DFT results

Q: What does r²SCAN give for Ag₄AlBa₂Ga₃ (space group P4̄m2, #115)?
A: The absorption of a small sphere in water (400 to 700 nm) is 29 μm²/μm³ and the absorption of a small sphere in water (700 to 1350 nm) is 4.7 μm²/μm³.

Q: What does r²SCAN give for CuIn₄Rh₃ (space group I4/mmm, #139)?
A: The absorption of a small sphere in water (400 to 700 nm) is 20 μm²/μm³ and the absorption of a small sphere in water (700 to 1350 nm) is 7.3 μm²/μm³.

Q: What does r²SCAN give for Ca₂CuGe₃Ni₄ (space group P4̄m2, #115)?
A: The absorption of a small sphere in water (400 to 700 nm) is 26 μm²/μm³ and the absorption of a small sphere in water (700 to 1350 nm) is 6.2 μm²/μm³.

Task: estimate the r²SCAN result for GaMgPdSr (space group R3m, #160).
Answer: absorption of a small sphere in water (400 to 700 nm) 37 μm²/μm³ and absorption of a small sphere in water (700 to 1350 nm) 5.8 μm²/μm³

Q: What does r²SCAN give for P₂Pd₇Te₂Zn (space group I4/mmm, #139)?
A: The absorption of a small sphere in water (400 to 700 nm) is 17 μm²/μm³ and the absorption of a small sphere in water (700 to 1350 nm) is 3.5 μm²/μm³.

Task: estimate the r²SCAN result for AlFeNiV (space group F4̄3m, #216).
Answer: absorption of a small sphere in water (400 to 700 nm) 7.7 μm²/μm³ and absorption of a small sphere in water (700 to 1350 nm) 2.5 μm²/μm³

Task: estimate the r²SCAN result for AgLa₂Sc (space group Imm2, #44).
Answer: absorption of a small sphere in water (400 to 700 nm) 20 μm²/μm³ and absorption of a small sphere in water (700 to 1350 nm) 5.1 μm²/μm³

Task: estimate the r²SCAN result for Mo₃Rh₅ (space group Cmmm, #65).
Answer: absorption of a small sphere in water (400 to 700 nm) 7.0 μm²/μm³ and absorption of a small sphere in water (700 to 1350 nm) 2.2 μm²/μm³

Task: estimate the r²SCAN result for AuLi₂ (space group Pnma, #62).
Answer: absorption of a small sphere in water (400 to 700 nm) 31 μm²/μm³ and absorption of a small sphere in water (700 to 1350 nm) 3.8 μm²/μm³

Task: estimate the r²SCAN result for Ag₅AsSe₆ (space group C2/m, #12).
Answer: absorption of a small sphere in water (400 to 700 nm) 21 μm²/μm³ and absorption of a small sphere in water (700 to 1350 nm) 8.3 μm²/μm³

Q: What does r²SCAN give for Hf3Ni2Cu (space group Cmmm)?
A: The absorption of a small sphere in water (400 to 700 nm) is 21 μm²/μm³ and the absorption of a small sphere in water (700 to 1350 nm) is 6.7 μm²/μm³.

Q: What does r²SCAN give for In₂YZn₂ (space group I4/mmm, #139)?
A: The absorption of a small sphere in water (400 to 700 nm) is 10 μm²/μm³ and the absorption of a small sphere in water (700 to 1350 nm) is 4.3 μm²/μm³.

Q: What does r²SCAN+rVV10 give for CaSb₂ (calcium diantimonide) (space group Cmcm, #63)?
A: The absorption of a small sphere in water (400 to 700 nm) is 21 μm²/μm³ and the absorption of a small sphere in water (700 to 1350 nm) is 4.0 μm²/μm³.

Task: estimate the r²SCAN result for Pu₂C₃ (plutonium sesquicarbide) (space group I4̄3d, #220).
Answer: absorption of a small sphere in water (400 to 700 nm) 20 μm²/μm³ and absorption of a small sphere in water (700 to 1350 nm) 6.7 μm²/μm³

Task: estimate the r²SCAN result for Ba2Au2SnAs (space group P-6m2).
Answer: absorption of a small sphere in water (400 to 700 nm) 20 μm²/μm³ and absorption of a small sphere in water (700 to 1350 nm) 5.2 μm²/μm³

Q: What does r²SCAN give for Y3ScGe2C (space group Immm)?
A: The absorption of a small sphere in water (400 to 700 nm) is 16 μm²/μm³ and the absorption of a small sphere in water (700 to 1350 nm) is 4.7 μm²/μm³.

Q: What does r²SCAN+rVV10 give for Ba2AgAuBi2 (space group P-6m2)?
A: The absorption of a small sphere in water (400 to 700 nm) is 15 μm²/μm³ and the absorption of a small sphere in water (700 to 1350 nm) is 2.0 μm²/μm³.

Task: estimate the r²SCAN result for Nb₄Ni₄P₄V (space group I4/m, #87).
Answer: absorption of a small sphere in water (400 to 700 nm) 12 μm²/μm³ and absorption of a small sphere in water (700 to 1350 nm) 4.4 μm²/μm³

Q: What does r²SCAN give for Lu₂Ni₁₂P₇ (space group P6̄, #174)?
A: The absorption of a small sphere in water (400 to 700 nm) is 18 μm²/μm³ and the absorption of a small sphere in water (700 to 1350 nm) is 6.3 μm²/μm³.

Task: estimate the r²SCAN result for RhPd2Pt (space group P63/mmc).
Answer: absorption of a small sphere in water (400 to 700 nm) 11 μm²/μm³ and absorption of a small sphere in water (700 to 1350 nm) 1.9 μm²/μm³

Task: estimate the r²SCAN result for FeGa₂Pd (space group P4/mmm, #123).
Answer: absorption of a small sphere in water (400 to 700 nm) 15 μm²/μm³ and absorption of a small sphere in water (700 to 1350 nm) 4.8 μm²/μm³

Q: What does r²SCAN give for Au₄Mg₂ScZn (space group R3̄m, #166)?
A: The absorption of a small sphere in water (400 to 700 nm) is 17 μm²/μm³ and the absorption of a small sphere in water (700 to 1350 nm) is 3.2 μm²/μm³.

Task: estimate the r²SCAN result for AgGa₄Zn₃ (space group C2/m, #12).
Answer: absorption of a small sphere in water (400 to 700 nm) 4.2 μm²/μm³ and absorption of a small sphere in water (700 to 1350 nm) 1.4 μm²/μm³

Task: estimate the r²SCAN result for CoGa₂Rh (space group P4/mmm, #123).
Answer: absorption of a small sphere in water (400 to 700 nm) 16 μm²/μm³ and absorption of a small sphere in water (700 to 1350 nm) 6.2 μm²/μm³

Q: What does r²SCAN give for AgSe₂ (space group Pnnm, #58)?
A: The absorption of a small sphere in water (400 to 700 nm) is 16 μm²/μm³ and the absorption of a small sphere in water (700 to 1350 nm) is 25 μm²/μm³.

Q: What does r²SCAN give for As₂Pd₈Sn (space group C2/m, #12)?
A: The absorption of a small sphere in water (400 to 700 nm) is 21 μm²/μm³ and the absorption of a small sphere in water (700 to 1350 nm) is 5.8 μm²/μm³.

Q: What does r²SCAN give for AgAu₂BaGa (space group I4̄m2, #119)?
A: The absorption of a small sphere in water (400 to 700 nm) is 28 μm²/μm³ and the absorption of a small sphere in water (700 to 1350 nm) is 5.5 μm²/μm³.

Task: estimate the r²SCAN result for Ba₂Ga₃Zn₆ (space group P6̄2m, #189).
Answer: absorption of a small sphere in water (400 to 700 nm) 16 μm²/μm³ and absorption of a small sphere in water (700 to 1350 nm) 5.8 μm²/μm³

Task: estimate the r²SCAN result for P₄Ru₆Zr (space group P6̄m2, #187).
Answer: absorption of a small sphere in water (400 to 700 nm) 9.7 μm²/μm³ and absorption of a small sphere in water (700 to 1350 nm) 3.5 μm²/μm³

Q: What does r²SCAN give for Au₅Ca₆P (space group Immm, #71)?
A: The absorption of a small sphere in water (400 to 700 nm) is 28 μm²/μm³ and the absorption of a small sphere in water (700 to 1350 nm) is 8.0 μm²/μm³.

Task: estimate the r²SCAN result for Ag₂Al₄Sr₃ (space group C2/m, #12).
Answer: absorption of a small sphere in water (400 to 700 nm) 24 μm²/μm³ and absorption of a small sphere in water (700 to 1350 nm) 6.1 μm²/μm³

Q: What does r²SCAN give for B₃Rh₂Sc (space group Cmcm, #63)?
A: The absorption of a small sphere in water (400 to 700 nm) is 13 μm²/μm³ and the absorption of a small sphere in water (700 to 1350 nm) is 4.9 μm²/μm³.